Computed values

| crystal | symmetry | case | theory | remark | local p-channel spin population (PAW-sphere projection) [electrons] |
|---|---|---|---|---|---|
| beta-gallium sesquioxide | C2/m | complex formed by a Zn atom occupying a Ga lattice site and a Cl atom occupying an O lattice site, charge +1, spin 1/2, on the Ga site with 4 O at a mean 1.84 Å and the O site with 3 Ga at a mean 1.91 Å, about C1 symmetry, nucleus: O with 2 Ga at 1.90 to 2.01 Å and 1 Zn at 1.93 Å, with the most spin | HSE06 | - | 0.536 |
| α-aluminum(III) oxide | - | complex formed by a vacancy on the O sublattice and a Zn atom occupying an Al lattice site, charge 0, spin 1/2, about C1 symmetry, nucleus: O with 4 Al at 1.87 to 1.98 Å, 3.9 Å from the atom with the most spin | HSE06 | - | 0.020 |
| HfZrO4 | Pc | Sr on Hf's site next to W on Hf's site, polar orthorhombic phase, Hf and Zr in alternate (001) planes, charge +1, spin 1/2, about C1 symmetry, nucleus: O with 1 Hf at 2.08 Å, 1 O at 2.08 Å, 1 Zr at 2.10 Å and 1 Sr at 2.32 Å, with the most spin | HSE06 | this charge is never the stable one | 0.512 |
| hafnon (hafnium(IV) silicate) | - | complex formed by a vacancy on the O sublattice and an Y atom occupying a Hf lattice site, charge 0, spin 1/2, about Cs symmetry, nucleus: O with 1 Si at 1.62 Å and 2 Hf at 2.22 to 2.24 Å, 1.62 Å from the atom with the most spin | HSE06 | this charge is never the stable one | 0.063 |
| orthorhombic disilicon dinitride oxide (Si2N2O) | Cmc21 | Co atom occupying a Si lattice site, charge -1, spin 2, about C1 symmetry, nucleus: N with 2 Si at 1.68 Å and 1 Co at 1.88 Å, 1.88 Å from the atom with the most spin, mean of 2 alike | HSE06 | - | 0.114 |
| hexagonal lanthanum sesquioxide | P-3m1 | Sn atom occupying a La lattice site, charge -2, spin 1/2, about C1 symmetry, nucleus: O with 4 La at 2.34 to 2.58 Å, 3.46 Å from the atom with the most spin | HSE06 | this charge is never the stable one | 0.020 |
| hexagonal gallium mononitride | - | Ta atom occupying a Ga lattice site, charge +1, spin 1/2, about Cs symmetry, nucleus: N with 3 Ga at 1.98 Å and 1 Ta at 2.05 Å, 2.05 Å from the atom with the most spin | HSE06 | - | 0.002 |
| m-zirconium(IV) oxide | - | complex formed by a Ti atom occupying a Zr lattice site and a Si atom occupying a Zr lattice site, charge +1, spin 1/2, about C1 symmetry, nucleus: O with 3 Zr at 2.03 to 2.21 Å, 2.79 Å from the atom with the most spin | HSE06 | a lower, rearranged state exists | 0.020 |